First-principles data

InZnPd (Cmcm, no. 63) by r2SCAN meta-GGA => In 5p electron count per atom (filled states) 2.4, EF-referenced center of mass of the occupied In 5p partial DOS -3.35 eV
C₆H₈Cl₂F₃N₃ (Cmcm, no. 63) by r²SCAN+rVV10 => C 2p electron count per atom (filled states) 2.2, normalized first moment of the occupied C 2p projected density of states about the VBM -6.39 eV, H 1s electron count per atom (filled states) 0.4, normalized first moment of the occupied H 1s projected density of states about the VBM -8.73 eV, N 2p electron count per atom (filled states) 3.8, normalized first moment of the occupied N 2p projected density of states about the VBM -8.27 eV